First-principles data

rev-vdW-DF2//r2SCAN+rVV10 run on amorphous HfOF2, reaction Hf* + F* + HCOOH(g) → Hf(HCOO)* + HF(g) at a top Hf atom (originally bonded to 6 F), 1.39 nm² cell (remark: not checked against measurements; one site of one small amorphous model) finished: ligand uptake energy (negative = exothermic) = -0.19 eV
RPBE//r2SCAN+rVV10 run on (100) HfF4 with one additional HfF4 unit, reaction Hf(OCH3)* + F* + Si(CH3)3(OCH3)(g) → Hf(OCH3)2* + SiF(CH3)3(g) at the added Hf atom (originally bonded to 6 F), 1.52 nm² surface cell (remark: not checked against measurements) finished: ligand uptake energy (negative = exothermic) = -0.14 eV
rev-vdW-DF2//r2SCAN+rVV10 run on (001)-oriented SnF4 surface, reaction Sn(NMe2)3* + F* + HNMe2(g) → Sn(NMe2)4* + HF(g) at a top Sn atom (originally bonded to 6 F), 1.65 nm² surface cell (remark: not checked against measurements; a state may be metastable) finished: ligand uptake energy (negative = exothermic) = 0.75 eV
r2SCAN+rVV10 run on (01-12) GaF3 with one additional GaF3 unit, reaction Ga* + F* + HBr(g) → GaBr* + HF(g) at the added Ga atom (originally bonded to 6 F), 2.01 nm² surface cell (remark: not checked against measurements) finished: ligand uptake energy (negative = exothermic) = -0.43 eV
rev-vdW-DF2//r2SCAN+rVV10 run on (111)-oriented CdF2 surface, reaction Cd(acac)* + F* + Sn(acac)2(g) → Cd(acac)2* + SnF(acac)(g) at a top Cd atom (originally bonded to 7 F), 1.50 nm² surface cell (remark: not checked against measurements) finished: ligand uptake energy (negative = exothermic) = -0.05 eV
r2SCAN+rVV10 run on (-111)-oriented HfF4 surface, reaction Hf* + F* + HCl(g) → HfCl* + HF(g) at a top Hf atom (originally bonded to 6 F), 1.78 nm² surface cell (remark: not checked against measurements) finished: ligand uptake energy (negative = exothermic) = 0.22 eV
RPBE//r2SCAN+rVV10 run on bare anatase TiO2(101), reaction Ti(CF3COO)3* + CF3COOH(g) → Ti(CF3COO)4* + H* (on O) at a top Ti atom (originally bonded to 5 O), 1.55 nm² cell (remark: not checked against measurements; a state may be metastable; the last uptake includes an O atom's return to its site) finished: ligand uptake energy (negative = exothermic) = -1.04 eV
ωB97M-V//r2SCAN+rVV10 run on (11-20)-oriented α-AlF3, reaction Al(NMe2)* + F* + HNMe2(g) → Al(NMe2)2* + HF(g) at a top Al atom (originally bonded to 5 F), 1.39 nm² surface cell (remark: not checked against measurements; a state may be metastable) finished: ligand uptake energy (negative = exothermic) = 0.89 eV